Calculated properties

aqueous [Cu(C4H4O6)(H2O)2]⁻, roughly seesaw, singlet, ligand bound by 2 alcohol OH, protonated at coordinated alcohol O ×2; ligand, in any protonation state: L-tartrate / B3LYP-D4/C-PCM with 12 explicit outer waters / mean bond length from Cu to the ligand's alcohol OH: 2.452 Å / average copper–water bond length: 1.966 Å / number of hydrogen bonds donated to outer-sphere water molecules: 4 / total number of HBs accepted from the outer solvating waters: 8